A neutral v_Br center (site 1 of 3) in molybdenum(IV) bromide (No. 12) (30-atom cell) was studied in DFT-LDA (remark: doubtful: the moment doesn't fit the electron count, so bands are partly filled on this k-mesh), where its calculated E_LUMO − E_HOMO equals 0.000 eV. A neutral v_P center (site 1 of 2) in Ga₃NPAs (No. 156) (48-atom cell) was studied in r²SCAN (remark: doubtful: the moment doesn't fit the electron count, so bands are partly filled on this k-mesh), where its calculated E_LUMO − E_HOMO equals 0.000 eV. Within GGA-PBEsol, In₂Ga₄P₃As₃ (No. 1) is found to have a calculated E_LUMO − E_HOMO of 0.167 eV. ordered GaP₀.₂As₀.₄Sb₀.₄ (No. 119) was studied in GGA-PBEsol, where its calculated E_LUMO − E_HOMO equals 0.058 eV. A Pt_Zn center in Cu₂ZnGeTe₄ (No. 82) (1 in 4) was studied in HSE, where its calculated E_LUMO − E_HOMO equals 0.000 eV. An Au_Sn center in rutile stannic oxide (12.5% Au) was studied in GGA-PBEsol, where its calculated E_LUMO − E_HOMO equals 0.000 eV. Within r²SCAN, a neutral v_In center in ordered In₀.₂₅Ga₀.₇₅N (No. 115) (32-atom cell) is found to have a calculated E_LUMO − E_HOMO of 0.000 eV. Within HSE, a Si_As center (site 4 of 5) in GaAl₆P₂As₅ (No. 44) (1 in 10) is found to have a calculated E_LUMO − E_HOMO of 0.000 eV. BaGa (R-3m) was studied in DFT-LDA, where its calculated E_LUMO − E_HOMO equals 0.000 eV. Within HISS, an Ir_V center in zircon-type gadolinium orthovanadate (1 in 6) is found to have a calculated E_LUMO − E_HOMO of 2.771 eV, a net spin magnetisation per cell of 42 μB and a max. atomic spin moment m_s of 6.942 μB. Within vdW-DF3-opt2, ordered HgS₀.₅Te₀.₅ (No. 115) is found to have a calculated E_LUMO − E_HOMO of 0.000 eV. A neutral Sn-on-S antisite (site 5 of 9) in Sn4PtS9Se (P3m1) (45-atom cell) was studied in r²SCAN+D3(BJ), where its calculated E_LUMO − E_HOMO equals 0.136 eV.